Simulation summary

We ran transition-state theory on r2SCAN+rVV10 on HfI4 adsorbed on a full inhibitor layer of trimethoxy(propyl)silane (bound by Si(nPr)(OMe)3 + H* → SiC5H13O2* + CH4O; 2.5 per nm²) on amorphous HfO₂ surface bearing 6.7 OH groups per nm² (1.19 nm² of surface per supercell) (remark: not checked against measurements; one patch of a glass that a learned potential made; with estimated vibrations) and found that its log10 of the rate constant of molecular desorption in s⁻¹ (150 °C) is 12.7. We ran r2SCAN on HSE06 geometries on a vacancy of Si in Si2N2O (Cmc21) (charge -3, spin 1/2, about C1 symmetry, nucleus: Si with 1 O at 1.63 Å and 3 N at 1.65 to 1.74 Å, 1.65 Å from the atom with the most spin) (remark: the isotropic part lacks core polarization) and found that its isotropic ²⁹Si hyperfine coupling a is 31.2 MHz and its axial ²⁹Si hyperfine coupling b (A∥ = a + 2b) is -1.52 MHz. We ran r²SCAN on an O atom (bonded to 1 In and 2 Ga; 3.98 Å from the defect) at an O vacancy holding one H (charge +1; as H on metal; the missing O was bonded to 1 Ga and 3 Zn; nearest metals Ga at 1.7 Å, Zn at 2.1 Å, Zn at 2.1 Å, Zn at 2.3 Å and Ga at 3.0 Å) in amorphous oxide with a metal composition of In:Ga:Zn = 1:3:2 (remark: not checked against measurements; a learned potential made the glass; without the cell's charged background, about 0.2 eV higher per unit of positive charge; with the core hole its sign may differ) and found that its initial-state O 1s binding-energy shift (relative to its element's mean in the defect-free film) is -0.47 eV and its initial-state O 1s binding-energy shift (relative to the same atom without the defect) is 0.06 eV. When gaseous dmap (name: 1-dimethylamino-2-propoxyl radical) is calculated with ωB97M-V//ωB97X-D3(BJ), the O 2p share of the orbital emptied by vertical ionization is 85 %, the H 1s share of the orbital emptied by vertical ionization is 7 %, the C 2p share of the orbital emptied by vertical ionization is 6 % and the root-mean-square radius of the orbital emptied by vertical ionization is 1.2 Å. We ran ωB97M-V/C-PCM//B3LYP-D4 on Si–Ge bond breaking mediated by two HF in the SiGe model compound SiH₂(GeH₃)-GeH₃ in water (direct mechanism with no adduct intermediate, 3 additional explicit waters, preformed etchant complex at 1 mol/L) (remark: this method missed its lab check) and found that its Gibbs energy of the reactant complex relative to the separated reactants (25 °C) is 43.9 kJ/mol, its Gibbs energy of the transition state relative to the separated reactants (Si-F forms, Si-Ge breaks and 5 H transfers, 25 °C) is 121.9 kJ/mol and its Gibbs energy of the product complex relative to the separated reactants (25 °C) is -25.7 kJ/mol. When BO* → B* + O* on the Si-terminated (011) facet of RhSi (MnP structure type, axes b < a < c) is calculated with RPBE//rev-vdW-DF2 (remark: the top lies below the separated reactants or products), the activation barrier from the adsorbed reactant is 2.28 eV. When an O atom (bonded to Ru; one of 2 alike) of intact adsorbed RuO4 on Ru(0001), with a full layer of H in fcc hollows (coverage 0.99 per nm²) is calculated with PBEsol ΔSCF on r2SCAN+rVV10 geometries (remark: its lab check passed, but had no case like this; at best metastable, as a reacted form is lower; a charge-transfer final state, so the main line may lie higher), the core-level O 1s binding energy (from the Fermi level, calibrated to one measured line) is 529.49 eV. We ran ωB97M-V//r2SCAN+rVV10 on the reaction SiH2Cl* + H* → SiH2* + HCl(g) (elimination from an adsorbed fragment; the group's Cl leaves with the other site's H) at the two atoms of one dimer (Ge-SiH2Cl and Ge-H) on hydrogen-passivated (2×1) reconstruction of the silicon (001) surface, outside the reaction site (slab model with a 2.36 nm² lateral cell) (remark: not checked against measurements; a lower path may exist; the path's product lies well above the lowest) and found that its reverse barrier (from the adsorbed products) is 0.32 eV. When the reaction 1/2 Cl2(g) → Cl(surface) on silver (111) surface, bare before adsorption, with 6.9 × 10¹⁴ Cl atoms/cm² adsorbed (periodic surface cell, 0.86 nm² in area) is calculated with r2SCAN+rVV10 (remark: this method missed its lab check), the mean reaction energy (from zero up to this coverage) is -1.83 eV and the mean reaction energy (from 4.6 per nm² up to this coverage) is -1.44 eV. When a native Si interstitial in β-silicon nitride (P6₃/m, hexagonal) (charge +2, atom: Si with 4 N at 2.06 to 2.52 Å and 1 Si at 2.62 Å, part of the defect) is calculated with r2SCAN ΔSCF (remark: such values missed their lab check; the frozen core may make Si's shifts 10 to 20% too large; less sure, as charge may have moved towards the hole), the core-level Si 2p binding-energy shift (relative to the perfect crystal) is 1.20 eV and the final-state (screening) part of the Si 2p shift (relative to the perfect crystal) is -0.49 eV. We ran ωB97M-V//ωB97X-D3(BJ) on gaseous PN (name: phosphorus mononitride) and found that its ground-state spin multiplicity is 1. We ran LAK on r2SCAN geometries on an O atom (neighbours Zn at 1.95 Å (which has 4 O), Zn at 2.01 Å (4 O), In at 2.23 Å (4 O), In at 2.30 Å (7 O); 2.72 Å from the defect) at an O vacancy (charge +1; the missing O was bonded to 1 In and 3 Zn; nearest metals In at 1.7 Å, Zn at 2.2 Å, Zn at 2.4 Å, Zn at 2.9 Å and Zn at 3.3 Å) in amorphous In-Zn oxide (In:Zn = 1:1) (remark: a learned potential made the glass; it may ionize in a larger cell; this form is never the stable one in HSE06) and found that its net s spin on the atom (in its PAW sphere) is 0.005 electrons and its net p spin on the atom (in its PAW sphere) is 0.060 electrons. When one Fe atom on free-standing pristine monolayer 1T-HfS2 is calculated with RPBE on r2SCAN+rVV10 geometries (remark: the same calculation in r2SCAN+rVV10 missed its lab check), the binding energy (at its deepest site, against the free atom, positive if bound) is 3.21 eV. We ran LDA on the perovskite modification of SrTiO₃ (coherently strained (111) film, biaxial ε_∥ = +2%, P1 symmetry) (remark: not checked against measurements; functionals give different space groups) and found that its strain energy relative to the stress-free cell is 47.8 meV per formula unit and its mean in-plane stress (positive if tensile) is 6.6 GPa. When gaseous Ru(O2CH)⁺ (triplet, cation of: (formato)ruthenium) is calculated with ωB97X-D3(BJ), the Ru-O distance (center to ligand) is 1.977 Å and the O-Ru-O angle is 65 degrees. When hexagonal BaZnGe (P6₃/mmc, hexagonal) (crystal structure from r2SCAN) is calculated with LAK + Boltzmann transport with a constant mean free path (remark: not checked against measurements), the transverse orbital magnetoresistance Δρ/ρ (averaged over three axes, with field times mean free path at 100 T nm) is 1.5 %, the transverse orbital magnetoresistance Δρ/ρ (averaged over three axes, with field times mean free path at 1000 T nm) is 80 %, the longitudinal orbital magnetoresistance Δρ/ρ (averaged over three axes, with field times mean free path at 100 T nm) is 0.12 % and the longitudinal orbital magnetoresistance Δρ/ρ (averaged over three axes, with field times mean free path at 1000 T nm) is 3.6 %.